Computed values

Task: estimate the SevenNet-0 (machine-learned potential) result for KAc2OsSe6 (space group Fm-3m).
Answer: volume 28.5 Å3/atom

Q: What does DFT-r2SCAN give for orthorhombic Ag2InAsS4 (space group Ama2, #40)?
A: The formation enthalpy is -0.29 eV/atom.

Q: What does DFT (LDA) give for Cs2InCrBr6 (space group Fm-3m) (remark: not the ground state)?
A: The total magnetic moment per atom is 0.30 μ_B/atom.

Q: What does DFT-r2SCAN give for LaBiS (space group P4/nmm)?
A: The calculated energy band gap is 0.00 eV.